DFT results

* gaseous SiEtCl3, name: trichloro(ethyl)silane: ωB97M-V without VV10//ωB97X-D3(BJ) permanent dipole moment (PDM) 2.07 D
* gaseous HOCH2CH2OH, name: ethylene glycol: ωB97M-V without VV10//ωB97X-D3(BJ) permanent dipole moment (PDM) 2.48 D, mean static electronic polarisability 5.62 Å³
* gaseous GaEt3(NCMe), NCMe: acetonitrile: PBE0-D3(BJ) dipole moment of the molecule, μ 6.54 D, energy of the highest-lying occupied molecular orbital -6.07 eV, computed E_gap (HOMO-LUMO) 5.34 eV, E_ZPE 631.1 kJ/mol, standard entropy S° at 298 K 550 J/(mol K), harmonic wavenumber of the most intense infrared absorption 3017 cm^-1
* gaseous BMe2Et: PBE0-D3(BJ) dipole moment of the molecule, μ 0.05 D, energy of the highest-lying occupied molecular orbital -8.10 eV, computed E_gap (HOMO-LUMO) 7.88 eV, E_ZPE 371.7 kJ/mol, standard entropy S° at 298 K 355 J/(mol K), harmonic wavenumber of the most intense infrared absorption 1325 cm^-1
* gaseous Ta(NtBu)(NMe2)3: PBE0-D3(BJ) dipole moment of the molecule, μ 1.49 D, energy of the highest-lying occupied molecular orbital -5.67 eV, computed E_gap (HOMO-LUMO) 5.37 eV, E_ZPE 975.5 kJ/mol, standard entropy S° at 298 K 642 J/(mol K), harmonic wavenumber of the most intense infrared absorption 2973 cm^-1
* gaseous GeEtCl3, name: trichloro(ethyl)germane: ωB97M-V without VV10//ωB97X-D3(BJ) permanent dipole moment (PDM) 2.94 D
* gaseous AlS, name: aluminium monosulfide: ωB97M-V without VV10//ωB97X-D3(BJ) permanent dipole moment (PDM) 4.11 D
* gaseous P(O)H2, name: dihydridooxophosphorus: ωB97M-V without VV10//ωB97X-D3(BJ) permanent dipole moment (PDM) 2.99 D
* gaseous Rh(CH2CHCHCH2)(HCOO): ωB97X-D3(BJ) electric dipole magnitude 2.50 D
* gaseous Sc(CH3)Cp2: ωB97X-D3(BJ) electric dipole magnitude 1.49 D
* gaseous Al(NHSi(NH2)3)(CH3)2: ωB97X-D3(BJ) electric dipole magnitude 3.90 D
* gaseous Ti(CH3O)F3: ωB97X-D3(BJ) electric dipole magnitude 3.62 D
* gaseous Hf(NHSi(NH2)3)Cl3: ωB97X-D3(BJ) electric dipole magnitude 6.93 D
* gaseous Ti(C5Me5)(OMe)3, name: trimethoxo(pentamethylcyclopentadienyl)titanium: ωB97M-V without VV10//ωB97X-D3(BJ) permanent dipole moment (PDM) 1.53 D
* gaseous SiCl2: ωB97X-D3(BJ) electric dipole magnitude 0.89 D
* gaseous BMe3(NCMe), NCMe: acetonitrile: PBE0-D3(BJ) dipole moment of the molecule, μ 7.14 D, energy of the highest-lying occupied molecular orbital -7.15 eV, computed E_gap (HOMO-LUMO) 6.42 eV, E_ZPE 426.4 kJ/mol, standard entropy S° at 298 K 395 J/(mol K), harmonic wavenumber of the most intense infrared absorption 3085 cm^-1